Computed values

Rb2CdGeSe4 [I-42m, no. 121] by PET-OMat-S (machine-learned potential) (remark: without LO-TO splitting) -> maximum zone-center phonon frequency (no LO-TO splitting) 257 1/cm
RbGaGeBr6 [P312, no. 149], on the lattice of RbScGeBr6 by DFT (PBEsol) -> calculated energy gap 1.95 eV
cubic perovskite SrFeO3 [Pm-3m], +3% uniaxial strain along [001] by DFT (r2SCAN) -> density 5.595 g/cc, mean nearest-neighbor separation 2.070 Å, min. Fe–1NN distance 1.898 Å, distance from iron to the furthest atom in its first coordination sphere 1.971 Å, average transverse strain -0.811 % [lab value: unstrained SrFeO3 (perovskite, Pm-3m): density = 5.488 g/cm³ (from unit-cell volume)]
Ir2Al2Ge [P-3m1, no. 164] by DFT-LDA -> density of states N(E) averaged over approximately EF ± 0.2 eV 0.397 states/eV per atom